Task: estimate the DD-r²SCAN result for Na on Ga's site in wurtzite GaN (P63mc) (net spin 3 μB at charge +1 and 2 μB at charge 0) (remark: the spin is unsure).
Answer: mass-weighted atomic displacement between the relaxed +1 and 0 charge states 1.78 amu^½ Å and maximum displacement of any atom between the q = +1 and q = 0 geometries 0.12 Å

Q: What does r²SCAN ΔSCF on r²SCAN+rVV10 geometries give for an F atom (bonded to W; F-W 1.85 Å) of intact adsorbed WF6 on bare NiAl(110) (coverage 1.08 per nm²) (remark: not checked against measurements; partly dissociated, with a bond stretched by over 18%; may be in another magnetic state; at best metastable, as a reacted form is lower)?
A: The F 1s XPS chemical shift referenced to F bonded to W in the free WF6 molecule after addition of the adsorbate-free surface's work function is -4.32 eV, the initial-state component of the F 1s binding energy shift with respect to F bound to W in gaseous WF6, vacuum-referenced by adding the adsorbate-free surface's work function is -1.07 eV and the final-state component ΔE_final of the F 1s shift from F bonded to W in WF6 gas, after addition of the work function of the surface without adsorbate is -3.25 eV.

Q: What does DFT-r2SCAN give for an O atom (bonded to 2 In, 1 Ga and 1 Zn; 3.76 Å from the defect) at interstitial H (charge +1; as a hydroxyl; nearest metals In at 2.6 Å, Zn at 2.7 Å, In at 2.7 Å, Ga at 2.7 Å and In at 2.8 Å) in non-crystalline In–Ga–Zn oxide with [In]:[Ga]:[Zn] = 3:1:1 (remark: not checked against measurements; a learned potential made the glass; without the cell's charged background, about 0.2 eV higher per unit of positive charge; with the core hole its sign may differ)?
A: The O 1s binding energy shift without final-state effects, relative to the O average in the defect-free film is 0.47 eV and the initial-state O 1s core-level shift (CLS) from the same atom's binding energy in the pristine structure is 0.41 eV.

Q: What does DFT-r2SCAN give for an O atom (bonded to 2 In and 2 Zn at 1.96 to 2.22 Å) in non-crystalline In–Ga–Zn oxide with [In]:[Ga]:[Zn] = 3:1:2 (defect-free, quenched sample 4) (remark: such values missed their lab check; a learned potential made the glass)?
A: The oxygen-17 quadrupolar coupling C_Q is -1.28 MHz and the asymmetry parameter η of the electric field gradient tensor is 0.41.

Q: What does RPBE//rev-vdW-DF2 give for CH3NH2 adsorbed on the Ru (0001) facet (remark: the same calculation in rev-vdW-DF2 missed its lab check on binding energies)?
A: The harmonic ΔG_ads at 200 °C, 10 Pa is 0.62 eV, the harmonic ΔG_ads at 300 °C, 10 Pa is 0.87 eV and the harmonic ΔG_ads at 400 °C, 10 Pa is 1.11 eV.

Task: estimate the HSE06+rVV10 on r²SCAN+rVV10 geometries result for one In atom on free-standing monolayer GaSe with one Se vacancy in the upper face (remark: the same calculation in r2SCAN+rVV10 missed its lab check).
Answer: adsorption energy at the most stable site, relative to the isolated atom (positive = bound) 2.07 eV, saddle-point energy for passing through, measured from the free-atom limit -0.30 eV, energy of the most strongly bound site measured from the adatom state on the pristine sheet -1.23 eV and ΔETS for passing through the sheet (ref. adatom on pristine sheet) 0.54 eV

Task: estimate the ωB97X-D3(BJ) (ωB97X-V for some structures) result for the gas-phase oxidative addition Ru(PhEt) + NH3 → RuH(PhEt)(NH2) (PhEt: ethylbenzene).
Answer: entropy of activation at 298 K and 1 bar (singlet pathway, from separated reactants) -164.3 J/(mol K) and zero-point energy of the singlet transition state relative to the separated reactants 0.1 kJ mol⁻¹

Task: estimate the a collision-limit estimate on ωB97M-V//PBE0-D3(BJ) result for the gas-phase reaction RhCp(cod) → RhCp + cod (cod: 1,5-cyclooctadiene) (remark: not checked against measurements; unsure, as CCSD(T) disagrees).
Answer: log10 k∞ (s⁻¹), upper bound, 200 °C -16.3, log10 k∞ (s⁻¹), upper bound, 300 °C -9.9 and log10 k∞ (s⁻¹), upper bound, 400 °C -5.5